Task: estimate the LAK result for AuInSn [F-43m].
Answer: computed band gap 0.00 eV

Q: What does PBEsol give for BaZn2Al5 [Immm]?
A: The density of states within about 0.2 eV of the Fermi level is 0.290 states/eV per atom, the shear modulus (Hill average) is 41.53 GPa, the Young's modulus (Hill average) is 102.1 GPa, the Poisson's ratio (Hill average) is 0.229, the longitudinal speed of sound in a polycrystal is 5.260 km/s and the transverse speed of sound in a polycrystal is 3.117 km/s.

Q: What does LDA give for a slab model of the (010) surface of TiNb3Ga2 (~13 Å thick, indexed on the ordered crystal's axes)?
A: The density of states within about 0.2 eV of the Fermi level is 1.000 states/eV per atom.

Task: estimate the r2SCAN+D3(BJ) result for Cd2HgO3 [Cc, #9] (remark: doubtful).
Answer: hole mass (harmonic mean over directions) 1.175 m_e

Task: estimate the HISS result for the (11-20) surface of LiBa2CuP2 [P-6m2, #187] (film thickness 10.7 Å) (remark: doubtful: it includes the strain energy of another functional's geometry).
Answer: surface energy 0.77 J/m2

Task: estimate the r2SCAN+SOC result for La4RuCuAu2 [Pmm2, #25].
Answer: volume 26.1 Å³/atom

Q: What does HSE06 give for Na2BeGeSe4 [I-4, #82]?
A: The formation energy is -0.87 eV/atom.

Task: estimate the PBEsol result for YNi4InAl2 [C2/m].
Answer: computed band gap 0.00 eV

Q: What does PBEsol give for substitutional cadmium on the indium site (CdIn) (site 2 of 3) in In5Se6 [C2/m, #12] (1 of 15 replaced)?
A: The density of states within about 0.4 eV of the Fermi level is 0.236 states/eV per atom.

Q: What does TM give for PdIn2 [C2/m]?
A: The density of states within about 0.4 eV of the Fermi level is 0.378 states/eV per atom.

Task: estimate the N12 result for neutral selenium on the tungsten site (SeW) (site 2 of 2) in TaW2MoSe8 [Cm, #8] (periodic cell with 24 atoms).
Answer: density of states within about 0.4 eV of the Fermi level 0.246 states/eV per atom

Task: estimate the HSE06 result for neutral oxygen in an interstitial position (O_i) in bcc Cr (supercell size: 32 atoms, reference: pure elements) (remark: doubtful: it includes the strain energy of another functional's geometry).
Answer: formation energy 0.20 eV